tetragonal Bi4Sr4K2RbCs (I4mm) by r2SCAN+rVV10 (remark: doubtful: it includes the strain energy of another functional's geometry) -> enthalpy of mixing ΔH_mix from the P4mm end members RbKSr2Bi2 and CsKSr2Bi2 0.200 meV/atom